Simulation summary

1. magnesium aluminate spinel (Fd-3m, no. 227): HSE06 with spin-orbit coupling where it matters, at 300 K density of states effective mass for electrons m_de with the HSE06 hybrid functional 0.39 m₀